Calculated properties

Task: estimate the harmonic transition-state theory on optB88-vdW//rev-vdW-DF2 result for Me-amd ligand loss from RuO(Me-amd)* to give RuO* and Me-amd* on the (10-11) surface of ruthenium (Me-amd: N,N'-dimethylacetamidinate) (remark: the same calculation in rev-vdW-DF2 missed its lab check on barriers).
Answer: log10 of the rate constant of the forward reaction in s⁻¹ at 200 °C 9.0, log10 of the rate constant of the forward reaction in s⁻¹ at 300 °C 9.9, log10 of the rate constant of the forward reaction in s⁻¹ at 400 °C 10.6 and log10 of the backward rate constant in site⁻¹ s⁻¹ at 300 °C and unit coverages 9.3

Task: estimate the harmonic transition-state theory on RPBE//rev-vdW-DF2 result for CH3CH* → CH3* + CH* on Mo(111).
Answer: log10 of the rate constant of the forward reaction in s⁻¹ at 200 °C 3.1, log10 of the rate constant of the forward reaction in s⁻¹ at 300 °C 4.7, log10 of the rate constant of the forward reaction in s⁻¹ at 400 °C 5.9 and log10 of the backward rate constant in site⁻¹ s⁻¹ at 300 °C and unit coverages 1.4